With PBEsol on HSE06 geometries, we obtain for Sc on Al's site next to Ti on Al's site in wurtzite AlN (P63mc) (charge 0, spin 1/2, about Cs symmetry, nucleus: Al with 4 N at 1.87 to 1.90 Å, 3.16 Å from the atom with the most spin, mean of 2 alike) a quadrupole coupling eQVzz/h of ²⁷Al of 1.65 MHz and a net spin on the atom (in its Voronoi cell) of 0.005 electrons.